{"compound": "SnSiO4", "space_group": "P-42_1m", "system": "(100) facet, 6.7 Å thick film", "method": "HSE06@PBE", "calculated energy gap [eV]": 3.7}
{"compound": "Cd2MgSe3 (cadmium magnesium selenide)", "space_group": "I-4m2", "method": "HSE06@PBE", "calculated energy gap [eV]": 2.0}
{"compound": "Nb2AsP", "space_group": "Pc", "system": "(010) facet, 4.8 Å thick film", "method": "WC", "calculated energy gap [eV]": 0.0}
{"compound": "elpasolite cesium silver indium chloride", "method": "HSE06", "calculated energy gap [eV]": 2.3}
{"compound": "stannous oxide", "space_group": "Pmn2_1", "method": "PBEsol+D3", "calculated energy gap [eV]": 1.3, "measured": "SnO (P4/nmm): band gap 0.7 eV (indirect, optical absorption)"}
{"compound": "MoAsF", "space_group": "R3m", "system": "two-dimensional (2D) nanosheet, 2-layer slab", "method": "LAK", "calculated energy gap [eV]": 1.2}
{"compound": "Mn-Cu-Zn compound MnCuZn2", "space_group": "P4/mmm", "system": "(110) facet, 5.8 Å thick film", "method": "LDA", "calculated energy gap [eV]": 0.0}
{"compound": "Sc2CSe", "space_group": "R3m", "system": "(11-20) surface, 11.4 Å film", "method": "PBE0", "calculated energy gap [eV]": 2.5}